Within r²SCAN, a Ga atom (bonded to 4 O; 3.37 Å from the defect) at an O vacancy holding one H (charge +1; as H on metal; the missing O was bonded to 3 Ga; nearest metals Ga at 1.8 Å, Ga at 2.0 Å, Ga at 2.9 Å, Ga at 3.0 Å and Ga at 3.4 Å) in amorphous Ga$_{2}$O$_{3}$ (remark: such values missed their lab check; a learned potential made the glass) is found to have a ⁷¹Ga C_Q of -16.7 MHz and an electric-field-gradient (EFG) asymmetry η of 0.25.
A Ga atom (bonded to 4 O; 3.65 Å from the defect) at interstitial H (charge -1; as H on metal; nearest metals Zn at 1.7 Å, Zn at 1.8 Å, Zn at 2.9 Å, In at 3.0 Å and Ga at 3.6 Å) in low-density amorphous InGaZnO$_{4}$ (5.24 g/cm³) was studied in HSE06 on r2SCAN geometries (remark: such values missed their lab check; a learned potential made the glass; usually not the lowest form at this charge; includes a lasting rearrangement of the glass), where its ⁷¹Ga C_Q equals 6.1 MHz.